[DD-r²SCAN] baddeleyite-type HfO2, nearest-neighbor H_i–Al_Hf pair, net spin moment: 1 μB for charge -1, 0 μB for charge -2, metastable defect configuration for charge -2 (remark: one charge is never the lowest (negative U); a lower electronic state was found; depends on the cell's size; the host also self-traps holes; such values missed their lab check): vertical photoluminescence energy for hole capture at charge -2 = 5.43 eV
[r²SCAN] diamond cubic Si (Fd-3m, #227), nearest-neighbor H_i–C_Si pair, M_tot = 1 μ_B at q = 0, M_tot = 0 μ_B at q = -1 (remark: one charge would lose its carrier to a band; such energies were too low in their lab check): vertical photoluminescence energy for hole capture at charge -1 = 0.75 eV
[DD-r²SCAN] A-type La2O3, point defect Zn_La, M_tot = 3 μ_B at q = +2, M_tot = 2 μ_B at q = +1 (remark: the same atoms are lower as another defect; the spin is unsure; such values missed their lab check): vertical optical emission energy, conduction band to defect, charge +2 before capture = 3.81 eV
[r²SCAN] β-Ga2O3 (C2/m), Hg on Ga's site, on the Ga site with 6 O neighbours at a mean 2.00 Å, net spin 2 μB at charge +1 and 1 μB at charge 0 (remark: such energies were too low in their lab check): vertical optical emission energy, conduction band to defect, charge +1 before capture = 1.76 eV